{"formula": "BaZnSi", "sg": "P63/mmc", "case": "r2SCAN lattice parameters and atomic positions", "xc": "LAK", "(ρ₀λ)_a, constant mean free path [×10⁻¹⁶ Ω m²]": 59.3, "ρ₀λ product along c (constant mean free path approximation) [×10⁻¹⁶ Ω m²]": 136, "ρλ product (constant mean free path, from the direction-averaged conductivity) [×10⁻¹⁶ Ω m²]": 73.0}
{"formula": "La3AlC", "sg": "Pm-3m", "case": "r2SCAN structure", "xc": "HSE06", "ρλ at constant λ [×10⁻¹⁶ Ω m²]": 41.3}
{"formula": "D019 Al3Y", "case": "r2SCAN lattice parameters and atomic positions", "xc": "PBEsol", "(ρ₀λ)_a, constant mean free path [×10⁻¹⁶ Ω m²]": 26.6, "ρ₀λ product along c (constant mean free path approximation) [×10⁻¹⁶ Ω m²]": 11.0, "ρλ product (constant mean free path, from the direction-averaged conductivity) [×10⁻¹⁶ Ω m²]": 18.0}
{"formula": "D022 HfGa3", "sg": "I4/mmm", "xc": "TASK", "remark": "not checked against measurements", "(ρ₀λ)_a, constant mean free path [×10⁻¹⁶ Ω m²]": 14.5, "ρ₀λ product along c (constant mean free path approximation) [×10⁻¹⁶ Ω m²]": 16.1, "direction-averaged ρ₀λ product (constant mean free path approximation) [×10⁻¹⁶ Ω m²]": 15.0}
{"formula": "ZrBr", "sg": "R-3m", "case": "r2SCAN lattice parameters and atomic positions", "xc": "HSE06", "remark": "without dispersion, so weakly bound layers or chains may lie too far apart; its Fermi surface is small, so slight doping could change this greatly; it has a gap, or nearly one, in some functional, so may be no metal", "(ρ₀λ)_a, constant mean free path [×10⁻¹⁶ Ω m²]": 301, "ρ₀λ product along c (constant mean free path approximation) [×10⁻¹⁶ Ω m²]": 19200, "ρλ product (constant mean free path, from the direction-averaged conductivity) [×10⁻¹⁶ Ω m²]": 448}
{"formula": "CaZn2Ge2", "sg": "I4/mmm", "case": "r2SCAN lattice parameters and atomic positions", "xc": "r2SCAN", "(ρ₀λ)_a, constant mean free path [×10⁻¹⁶ Ω m²]": 22.5, "ρ₀λ product along c (constant mean free path approximation) [×10⁻¹⁶ Ω m²]": 27.2, "ρλ product (constant mean free path, from the direction-averaged conductivity) [×10⁻¹⁶ Ω m²]": 23.9}
{"formula": "half-Heusler MgPtSb", "sg": "F-43m", "case": "r2SCAN structure", "xc": "PBEsol", "ρλ at constant λ [×10⁻¹⁶ Ω m²]": 11.5}
{"formula": "LaCu2Sn2", "sg": "P4/nmm", "case": "r2SCAN lattice parameters and atomic positions", "xc": "HSE06", "(ρ₀λ)_a, constant mean free path [×10⁻¹⁶ Ω m²]": 15.5, "ρ₀λ product along c (constant mean free path approximation) [×10⁻¹⁶ Ω m²]": 28.0, "ρλ product (constant mean free path, from the direction-averaged conductivity) [×10⁻¹⁶ Ω m²]": 18.2}
{"formula": "In3S4", "sg": "Fd-3m", "case": "r2SCAN structure", "xc": "HSE06", "ρλ at constant λ [×10⁻¹⁶ Ω m²]": 23.9}
{"formula": "LaNiSi2", "sg": "Cmcm", "case": "r2SCAN structure, axes c < a < b", "xc": "PBEsol", "(ρ₀λ)_a, constant mean free path [×10⁻¹⁶ Ω m²]": 13.6, "ρλ along the b axis at constant λ [×10⁻¹⁶ Ω m²]": 24.8, "ρ₀λ product along c (constant mean free path approximation) [×10⁻¹⁶ Ω m²]": 11.7, "ρλ product (constant mean free path, from the direction-averaged conductivity) [×10⁻¹⁶ Ω m²]": 15.1}
{"formula": "BaGe", "sg": "Cmcm", "case": "r2SCAN-optimized geometry with lattice parameters c < a < b", "xc": "HSE06", "(ρ₀λ)_a, constant mean free path [×10⁻¹⁶ Ω m²]": 79.9, "ρλ along the b axis at constant λ [×10⁻¹⁶ Ω m²]": 260, "ρ₀λ product along c (constant mean free path approximation) [×10⁻¹⁶ Ω m²]": 48.3, "ρλ product (constant mean free path, from the direction-averaged conductivity) [×10⁻¹⁶ Ω m²]": 81.0}
{"formula": "LiIrB", "sg": "Fddd", "case": "structure optimized with r2SCAN, axes chosen so that c > b > a", "xc": "LAK", "(ρ₀λ)_a, constant mean free path [×10⁻¹⁶ Ω m²]": 56.9, "ρλ along the b axis at constant λ [×10⁻¹⁶ Ω m²]": 41.2, "ρ₀λ product along c (constant mean free path approximation) [×10⁻¹⁶ Ω m²]": 80.2, "ρλ product (constant mean free path, from the direction-averaged conductivity) [×10⁻¹⁶ Ω m²]": 55.2}